Calculated properties

## ZrCl4 on F-terminated TiN(111), with a full F layer occupying the next N layer's sites, molecularly adsorbed at 1.08 per nm²
r2SCAN+rVV10 results
remark: an idealized termination; at best metastable, as a reacted form is lower in r2SCAN+rVV10
Q_Bader(adsorbate), net: 0.03 e
work function shift upon adsorption: 0.13 eV

## (101) surface of α-cristobalite SiO2 with 4.9 Q³ silanols/nm², band of the bend of OH bonded to Hf and Si (one mode per cell) at the reacting site after the step O-HfCl3* + O → O-HfOCl2* + Cl (earlier: HfCl4 binds at O-H and loses Cl as HCl), simulation cell of 1.6 nm²
rev-vdW-DF2 results
remark: such values missed their lab check in r2SCAN+rVV10; the product may have lower forms
harmonic vibrational wavenumber ν̃: 1026 cm^-1

## polar o-phase (Pca21) HfO2 (010) film with 6 layers of metal ions and vacuum on both sides, c as the polar axis, uptake of 2 NH3 per surface in a 26 Å² cell
HSE06 on r2SCAN+rVV10 geometries results
remark: not checked against measurements; the lowest empty level may be a vacuum state; sensitive to the arrangement of H; the k-mesh can miss a band edge
EA (average of both surfaces): 0.57 eV

## CH2CH(O)CCH adsorbed on Rh(100)
rev-vdW-DF2 results
shortest C–Rh bond length between adsorbate and surface: 1.99 Å
shortest O–Rh bond length between adsorbate and surface: 2.08 Å
longest C–H bond in the adsorbed species: 1.11 Å
longest carbon-carbon bond length in the adsorbate: 1.53 Å
carbon–oxygen bond length in the adsorbate: 1.46 Å

## quartz-type germania, Ge-site Y (Y_Ge), charge 0, spin 1/2, about C1 symmetry, nucleus: Ge with 4 O at 1.73 to 1.74 Å, 4.43 Å from the atom with the most spin
HSE results
remark: a lower, rearranged state exists; the isotropic part lacks core polarization
⁷³Ge hyperfine principal value A_1 (ordered by increasing magnitude): 0.74 MHz
intermediate-magnitude principal value of the ⁷³Ge hyperfine tensor: 0.78 MHz
germanium-73 hyperfine interaction along the principal axis of strongest coupling: 0.80 MHz

## c-indium(III) oxide, In-site Ti complexed with In-site Zn (Ti_In–Zn_In), charge +1, spin 1/2, on the In site with 6 O at a mean 2.19 Å and the In site with 6 O at a mean 2.19 Å, about C1 symmetry, nucleus: In with 6 O at 2.15 to 2.26 Å, 2.26 Å from the atom with the most spin
HSE results
remark: a lower, rearranged state exists; the isotropic part lacks core polarization
smallest-magnitude principal value of the ¹¹⁵In hyperfine tensor: -55.9 MHz
principal ¹¹⁵In hyperfine coupling constant of intermediate magnitude: -57.9 MHz
A(¹¹⁵In) principal value (largest in magnitude): -62.7 MHz

## zircon (ZrSiO4), Si-site Al (Al_Si), charge 0, spin 1/2, about Cs symmetry, nucleus: O with 1 Al at 1.82 Å and 2 Zr at 2.22 to 2.36 Å, with the most spin
PBEsol on HSE06 geometries results
remark: a lower, rearranged state exists
¹⁷O Fermi contact term: -17.7 MHz
axial component of the ¹⁷O hyperfine tensor, (A∥ − A_iso)/2: -70.5 MHz
quadrupolar coupling constant χ of oxygen-17: -6.91 MHz
atomic spin population (Voronoi partitioning): 0.487 electrons

## Ti (space group P63/mmc), Rh migration by the vacancy mechanism, on Ti's site, paired with a vacancy of Ti
PBEsol on r2SCAN geometries results
remark: not checked against measurements; a lower path may be missing
migration barrier in all three dimensions: 0.71 eV
energy of the highest solute–vacancy exchange transition state above the lowest-energy solute–vacancy pair: 0.71 eV

## WBr(ad) → W(ad) + Br(ad) on the Si-terminated tetragonal WSi2(112) slab pre-dosed with 14.5 Si per nm², A = 1.24 nm²
harmonic transition-state theory on RPBE//rev-vdW-DF2 results
remark: the surface itself rearranges; the layer rearranges into a lower form than its reference; the barrier may be too high, as the path starts above the reactants' lowest state; the search may have missed a lower arrangement of the layer
base-10 logarithm of the forward reaction rate constant in s⁻¹ at 200 °C: 4.3
base-10 logarithm of the forward reaction rate constant in s⁻¹ at 300 °C: 5.7
base-10 logarithm of the forward reaction rate constant in s⁻¹ at 400 °C: 6.7

## gaseous SiH(NH2), name: amidohydridosilicon
binary-encounter-Bethe (BEB) theory on G0W0 levels//ωB97X-D3(BJ) results
remark: not checked against measurements
electron-impact total ionization cross section (TICS) at 10 eV: 0.284 Å²
electron-impact total ionization cross section (TICS) at 12 eV: 0.892 Å²
electron-impact total ionization cross section (TICS) at 15 eV: 1.97 Å²
electron-impact total ionization cross section (TICS) at 20 eV: 3.57 Å²
electron-impact total ionization cross section (TICS) at 30 eV: 5.61 Å²
electron-impact total ionization cross section (TICS) at 50 eV: 6.93 Å²

## hafnium (space group P6_3/mmc), Au in solid solution
r²SCAN results
remark: this method missed its lab check on differences between solutes
equilibrium E_a for diffusion via vacancies, from the ground-state site: 3.20 eV

## bare Ru(0001), band of the antisymmetric N-C stretch of CH3 bonded to N (mixed with the rock of CH3 bonded to N; the lower in wavenumber of 2 such; one mode per cell) at the reacting site after the step Hf(NMe2)4 → Hf(NMe2)3* + NMe2*, 1.0 nm² cell
GGA-PBEsol results
remark: such values missed their lab check in r2SCAN+rVV10; the product may have lower forms
harmonic vibrational wavenumber ν̃: 1007 cm^-1

## monoclinic zirconium dioxide, O-site C complexed with Zr-site Ti (C_O–Ti_Zr), charge state -2, at the O site coordinated by 4 Zr at 2.15–2.27 Å
r²SCAN results
remark: such values missed their lab check
ΔE_B(O 1s) w.r.t. perfect bulk (initial-state approx., 1 atom, 2.2 Å from defect center): -0.44 eV
O 1s binding energy shift from the defect-free crystal in the initial-state approximation, for one atom 2.3 Å from the defect centre (lower value of 2 site types at this distance): -0.48 eV
O 1s BE shift vs. defect-free bulk in the initial-state approximation (single atom 2.3 Å from the defect centre, higher-valued of 2 environments at this distance): -0.29 eV
ΔE_B(O 1s) w.r.t. perfect bulk (initial-state approx., 1 atom, 2.4 Å from defect center): -0.38 eV
ΔE_B(O 1s) w.r.t. perfect bulk (initial-state approx., 1 atom, 3.0 Å from defect center): -0.47 eV
ΔE_B(O 1s) w.r.t. perfect bulk (initial-state approx., 1 atom, 3.1 Å from defect center): -0.38 eV

## silicon, substitutional Bi complexed with the N interstitial (Bi_Si–N_i), total magnetization (μB): 1 for q = +1, 0 for q = 0
HSE results
remark: other motions may carry the capture; such barriers missed their lab check, and real ones can be far lower
Marcus barrier for electron capture in charge state +1: 0.13 eV

## one O2 molecule on a free-standing h-BN sheet one atomic layer thick with a hole made by removing one N atom and its three nearest neighbours, its 6 edge atoms each bearing a single H
HSE06-D3(BJ) on r2SCAN+rVV10 geometries results
remark: r2SCAN+rVV10 missed its lab check on the few such cases measured; partly strain, at r2SCAN+rVV10's lattice constant
E_TS − E_sheet − E_gas for permeation: 1.11 eV
translocation barrier measured from the physisorption minimum: 1.22 eV

## diffusion of Ru along the Σ3 (112) symmetric tilt grain boundary with a [1-10] tilt axis in bcc Mo
RPBE results
remark: the same calculation in r2SCAN missed its lab check
ΔE_seg (reference: most stable solute site in bulk Mo, negative = segregation favored): -0.41 eV

## In-Ga-Zn oxide (amorphous, 1:1:2 metal atomic ratio), O atom (bonded to 1 In, 1 Ga and 1 Zn; 3.18 Å from the defect) at an O vacancy holding two H (charge +2; as one H on metal and a hydroxyl; the missing O was bonded to 1 Ga and 2 Zn; nearest metals Ga at 1.9 Å, Zn at 2.0 Å, Zn at 2.5 Å, Ga at 3.3 Å and Zn at 3.4 Å)
r²SCAN results
remark: such values missed their lab check; a learned potential made the glass
C_Q(¹⁷O): 5.86 MHz
asymmetry parameter of the nuclear quadrupole interaction: 0.43

## non-polar orthorhombic (Pbcn) HfO2 with Al on 6.25% of the cation sites and Nb on 6.25% of the cation sites, clamped to the polar phase's (001) plane at -2% biaxial strain, in its own lowest orientation, one quasi-random Hf28Al2Nb2O64 cell
r²SCAN results
remark: not checked against measurements
shortest axis of the pseudocubic unit cell: 4.891 Å
length of the middle pseudocubic axis: 5.152 Å
largest of the three pseudocubic cell lengths: 5.694 Å

## wurtzite AlN (space group P63mc), P on N's site, net spin 0 μB at charge +2 and 1 μB at charge +1, in a metastable form at charge +2
HSE06 + one-dimensional multiphonon theory results
remark: a lower electronic state was found; one vibration describes it poorly; other routes probably dominate; such values missed their lab check badly, and real capture can be far faster
electron-capture cross section of the +2 charge state at room temperature, direct multiphonon process: 4.1e-22 cm²
electron-capture cross section of the +2 charge state at 150 K, direct multiphonon process: 3.1e-22 cm²
electron-capture cross section of the +2 charge state at 450 K, direct multiphonon process: 9.9e-22 cm²
direct multiphonon rate coefficient for electron capture at room temperature into the defect with initial charge q = +2: 8.7e-15 cm³/s
E_a of the electron capture cross section around 300 K, defect initially in charge state +2: 0.04 eV

## gaseous Si2H5, name: disilanyl radical
binary-encounter-Bethe (BEB) theory on G0W0 levels//ωB97X-D3(BJ) results
remark: not checked against measurements
electron-impact total ionization cross section (TICS) at 70 eV: 9.29 Å²
electron-impact total ionization cross section (TICS) at 100 eV: 8.48 Å²
electron-impact total ionization cross section (TICS) at 200 eV: 6.13 Å²
electron-impact total ionization cross section (TICS) at 500 eV: 3.34 Å²
electron-impact total ionization cross section (TICS) at 1000 eV: 1.96 Å²

## gallium(III) arsenide, Ga-site Mg complexed with an As vacancy (Mg_Ga–V_As), charge +1, spin 1/2, about C3v symmetry, nucleus: Ga with 4 As at 2.46 to 2.48 Å, 3.82 Å from the atom with the most spin, mean of 6 alike
r2SCAN on HSE06 geometries results
remark: this charge is never the stable one; not fully relaxed
atomic spin population (Voronoi partitioning): 0.008 electrons

## interstitial Cl in a non-crystalline In-Ga-Zn mixed oxide (In:Ga:Zn = 1:2:1 by moles of metal), mean across sites
HISS results
remark: a learned potential made the glass; not checked against measurements; a lower hop is often missed; one hop doesn't show how mobile it is
smallest single-hop migration energy barrier for Cl at charge -1: 1.37 eV

## Rh_3/IrO2(110) (clean surface), lowest-energy structure lying parallel to the surface
r2SCAN+rVV10 results
remark: may include a change of the surface itself; the thin slab distorts
shortest Rh-Rh distance in the cluster: 2.48 Å
closest contact with a surface O atom: 2.00 Å
cluster net charge from Bader analysis: 1.20 e
Hirshfeld-partitioned net spin moment on the supported cluster: 3.5 μB
adhesion energy relative to the free cluster frozen in its supported geometry (positive = bound): 7.99 eV

## ditantalum nitride (space group P-31m), Sb interstitial (Sb_i)
r²SCAN results
partial charge on antimony from Bader analysis: -0.96 e
local magnetic moment on Sb: 0 μB
V_rel: 27.8 Å3
minimum Sb-Ta distance: 2.50 Å
minimum Sb-N distance: 3.17 Å